Computed values

Q: What does r²SCAN+rVV10 give for triclinic Y6RuI10 (P-1, triclinic)?
A: The bandgap pressure coefficient αP is -58.4 meV/GPa, the theoretical change in band gap per unit volumetric strain is 1.20 eV, the theoretical rate of change of the minimum vertical gap with the natural logarithm of volume is 0.99 eV and the bulk modulus B is 20.6 GPa.

Task: estimate the r2SCAN result for monoclinic La2Mn2Si2N (C2/m, monoclinic).
Answer: 3p orbital population per Si atom (occupied states) 3.1, DOS-weighted average of E − EF over occupied Si 3p states -2.57 eV, 2p orbital population per N atom (occupied states) 4.1 and DOS-weighted average of E − EF over occupied N 2p states -3.92 eV

Q: What does r2SCAN give for rhombohedral Cs2Pa3PuO12 (R-3m, rhombohedral)?
A: The mh (∥ ab) is 2.4 m_e and the hole effective mass along c is 4.8 m_e.

Task: estimate the r2SCAN result for monoclinic SrCa5S6 (C2/m, monoclinic).
Answer: elastic stiffness C46 9.5 GPa

Q: What does r2SCAN give for cubic Yb3Ga5O12 (Ia-3d, cubic)?
A: The closest Ga–O contact distance is 1.84 Å and the closest Yb–O contact distance is 2.32 Å.

Task: estimate the r2SCAN result for cubic SrPd4In (F-43m, cubic).
Answer: λ at the reflectance dip 560 nm and minimum reflectance of the dip 61 %

Q: What does r2SCAN give for hexagonal Mg4Ag5 (P63/mcm, hexagonal)?
A: The enthalpy of formation is -0.13 eV atom⁻¹.

Q: What does r2SCAN give for orthorhombic CrMnRu4 (Amm2, orthorhombic) (remark: metallic, and in good metals electrons carry most of the heat)?
A: The Pugh's ratio B/G is 1.82, the vl is 6.12 km s⁻¹, the speed of sound (transverse waves) is 3.45 km s⁻¹, the mean sound speed is 3.83 km s⁻¹, the Debye temperature (ΘD) is 481 K and the amorphous limit of the lattice thermal conductivity is 1.3 W m-1 K-1.

Task: estimate the r2SCAN result for tetragonal BaAu8Zn4 (I4/mmm, tetragonal).
Answer: Ba-site Vzz 0.56 ×10²¹ V/m², Ba-site field-gradient asymmetry parameter 0.00, Ba quadrupolar coupling constant CQ (absolute value) 3.19 MHz, highest-frequency Ba NQR line 1.60 MHz, Zn-site Vzz 3.31 ×10²¹ V/m² and Zn-site field-gradient asymmetry parameter 0.56

Task: estimate the r2SCAN result for tetragonal Pt9Cu2Ag (P4/mmm, tetragonal).
Answer: average imaginary part of the interband relative permittivity (800–2500 nm) 62

Q: What does r2SCAN give for orthorhombic Sc6TiRh5 (Cmmm, orthorhombic)?
A: The cell volume per atom is 17.1 Å3/atom.

Task: estimate the r²SCAN+U result for MoP4O12 (C2/c).
Answer: average spin moment ms per Mo site including the moments it induces 2 μB